Q: What does HSE06 give for extra O atom at an interstitial site near the amorphous HfO2/amorphous In3GaZn2O8 interface (5.4 Å into the amorphous In3GaZn2O8 from interface 2, bonded to 2 O at charge +2, bonded to 2 In + 1 Zn at charge -2) (remark: one site in one model; shallow levels aren't counted; includes a wider rearrangement of the stack; the defect moves or rebonds away from this site; its depth differs with its charge)?
A: The most stable defect charge state with the Fermi energy at the amorphous In3GaZn2O8 valence-band edge is 2 e and the defect charge state with the Fermi level at the conduction band edge of amorphous In3GaZn2O8 is -2 e.